LC-ωPBE-D3(BJ)/SMD//B3LYP-D4 with no outer waters gives the complexation reaction [Fe(H₂O)₆]³⁺ + C₄H₄O₆²⁻ = [Fe(C₄H₄O₆)(H₂O)₄]⁺ + 2 H₂O in water (ligand, in any protonation state: L-tartrate) (remark: the same calculation in ωB97M-V/SMD missed its lab check; the method's mean absolute error on like measurements is 8.8 log units) a log10 of the complex formation constant at 25 °C of 24.2.